First-principles data

We ran rev-vdW-DF2 on CdGeSe2 (I4/mcm) (on the lattice of CdGeS2) and found that its mean NN distance is 2.582 Å and its mean bond length between the Se site and its 2 nearest neighbours is 2.465 Å.
We ran DFT (PBE) on Co1 Ga1 (Pm3̄m) (at the lattice parameters of RuGa) and found that its mean NN distance is 2.624 Å and its mean bond length between the Co site and its 8 nearest neighbours is 2.624 Å.
When B1 Ga2 N4 Sc1 (Pm) (at the lattice parameters of Ga₂AlBN₄) is calculated with DFT (PBEsol), the mean NN distance is 1.724 Å and the mean bond length between the Sc site and its 4 nearest neighbours is 1.985 Å.
When Pb3HgMgTe5 (R3m) (+2.4% uniaxial strain along [0001], other dimensions held) is calculated with DFT (PBE), the mean NN distance is 3.160 Å, the minimum first-shell coordination distance d_min of Pb is 3.246 Å and the longest Pb bond length in the first coordination shell is 3.350 Å.
We ran DFT (PBEsol) on a 2D slab of Hf3 S2 Se2 Te2 (biaxially strained in plane by -1%) and found that its mean NN distance is 2.606 Å, its height difference Δz between the highest and lowest atoms is 3.901 Å, its minimum first-shell coordination distance d_min of Te is 2.860 Å and its longest Te bond length in the first coordination shell is 2.883 Å.
We ran DFT (PBEsol) on θ-alumina (C2/m) (+2% strain along the [001] axis, no transverse cell relaxation) and found that its mean NN distance is 1.802 Å, its minimum first-shell coordination distance d_min of O is 1.766 Å and its longest O bond length in the first coordination shell is 2.014 Å.
We ran DFT (PBEsol) on NaLaTi2O6 (I-42m) (+2.4% biaxial strain in the (001) plane, other dimensions held) and found that its mean NN distance is 2.081 Å, its minimum first-shell coordination distance d_min of La is 2.495 Å and its longest La bond length in the first coordination shell is 2.767 Å.
We ran DFT (PBEsol) on one-dimensional long-period superstructure PdCu₃ (P4/mmm) (+5.4% [001]/[100] shear strain) and found that its mean NN distance is 2.509 Å, its minimum first-shell coordination distance d_min of Cu is 2.496 Å and its longest Cu bond length in the first coordination shell is 2.667 Å.
When a 2D slab of TaS₂ (tantalum disulfide) is calculated with DFT (PBE), the mean NN distance is 2.482 Å, the height difference Δz between the highest and lowest atoms is 3.069 Å, the lattice parameter along the a axis is 3.379 Å and the mean bond length between the S site and its 3 nearest neighbours is 2.482 Å.
When Mg4 N4 Ti1 (P4̄3m) (at the lattice parameters of Mg₄ZrN₄) is calculated with DFT (PBEsol), the mean NN distance is 2.109 Å and the mean bond length between the Ti site and its 4 nearest neighbours is 2.079 Å.
We ran DFT (PBEsol) on a 2D slab of MoS₂ (molybdenum disulfide) (uniaxial strain εyy = -0.8%, y in-plane and ⊥ shortest lattice vector) and found that its mean NN distance is 2.384 Å, its height difference Δz between the highest and lowest atoms is 3.124 Å, its minimum first-shell coordination distance d_min of Mo is 2.384 Å, its longest Mo bond length in the first coordination shell is 2.391 Å and its in-plane transverse strain is 0.191 %.
We ran DFT (LDA) on Hf3 Se8 Ti1 (C2/m) (at the lattice parameters of Hf₃ZrSe₈) and found that its mean NN distance is 2.564 Å and its mean bond length between the Ti site and its 6 nearest neighbours is 2.552 Å.